1. N₃NaSi₂ (#36): HSE06 calculated least direct gap 5.84 eV, density 3.19 g/cm³, energy above competing phases -126 meV/atom
2. SrS3 (P-421m): HSE06 calculated least direct gap 2.57 eV
3. ClINbS₂ (#2): HSE06 calculated least direct gap 2.23 eV
4. Sr2NI (R-3m): HSE06 calculated least direct gap 2.84 eV